Calculated properties

Formula  Space group  System  Theory  Remark  Result
Ta2C (tantalum hemicarbide)  P-3m1, no. 164  Mo interstitial defect  PBEsol on r²SCAN geometries  not checked against measurements  Mo defect formation energy (reference: elemental bulk Mo) 7.24 eV
Ti2CN  I41/amd  Ag on Ti's site, an ordered alloy  optB86b-vdW on r²SCAN geometries  not checked against measurements  heat of solution of silver (references: bulk Ag and bulk Ti) 7.30 eV